aqueous-phase scission of the silicon–oxygen bond in SiF<sub>3</sub>-OSiH<sub>3</sub> (a molecular model for SiO<sub>2</sub>) by H<sub>3</sub>PO<sub>4</sub>, 4 additional explicit H₂O, etchant at 1 mol L⁻¹, associative reaction path; ωB97M-V/SMD//B3LYP-D4 (remark: this method missed its lab check; in ωB97M-V/SMD it lies below a neighboring minimum, so is no barrier from that side); TS3 free energy referenced to the free reactants (H transfer, 25 °C) 12.9 kJ mol⁻¹
the aqueous cleavage of the Si-H bond of Si(SiH3)2(OH)-H (a cluster model of silicon) by water (helped by NH3), 3 further explicit waters, etchant at 1 mol/L, associative path; PBE0-D3(BJ)/SMD//B3LYP-D4 (remark: this method missed its lab check; in ωB97M-V/SMD it lies below a neighboring minimum, so is no barrier from that side); TS3 free energy referenced to the free reactants (H transfer, 25 °C) 50.3 kJ mol⁻¹
the aqueous cleavage of the Si-H bond of Si(SiH3)3-H (a cluster model of silicon) by OH⁻, 2 further explicit waters, etchant at 1 mol/L, associative path; DLPNO-CCSD(T)/CBS//B3LYP-D4 plus ωB97M-V/SMD solvation (remark: this method missed its lab check; in ωB97M-V/SMD it lies below a neighboring minimum, so is no barrier from that side); TS3 free energy referenced to the free reactants (H transfer, 25 °C) 55.0 kJ mol⁻¹
the aqueous cleavage of the Zr-O bond of ZrF3-OSi(OH)3 (a cluster model of a silicate of Zr) by F⁻, 3 further explicit waters, etchant at 1 mol/L, a path on which the metal first binds the new group; ωB97M-V/C-PCM//B3LYP-D4 (remark: this method missed its lab check; no saddle was found, so a constrained structure stands in for it; includes the metal's uptake of water; the metal may hold too few waters; forms with a further bridge, which can be much lower, were left out); ΔG(TS3, Zr–O cleavage) vs. separated reactants at 25 °C -87.3 kJ mol⁻¹